First-principles data

## ordered Mg₀.₅Zn₀.₅SnSe₁.₅Te₀.₅ [Cm, No. 8]
DFT-r2SCAN results
remark: doubtful: the cell and its end members may not have kept one structure
alloy formation enthalpy from the Cm parent compounds Mg₂Sn₂Se₃Te and Zn₂Sn₂Se₃Te: 3.516 meV/atom